formula & space group & functional & DOS near E$_{F}$ (about ±0.4 eV) [states/eV per atom] \\
\hline
VMoIr$_{6}$ & P$\bar{6}$m2 & DFT-LDA & 0.547 \\